{"formula": "CdSe", "sg": "R3m", "case": "-3% [1-100] uniaxial strain, lateral dimensions fixed", "xc": "HSE06", "average nearest-neighbor distance ⟨dNN⟩ [Å]": 2.629, "shortest center-to-vertex distance in the Se coordination polyhedron [Å]": 2.628, "longest Se–neighbour distance in the first coordination sphere [Å]": 2.641}
{"formula": "Cu2ZnSiS2Se2", "sg": "Fmm2", "xc": "HSE06", "longest Zn–neighbour distance in the first coordination sphere [Å]": 2.464}